We ran DFT-r2SCAN on SrNiAuGa₂ (space group P4/nmm) and found that its mean atomic volume is 19.6 Å3/atom.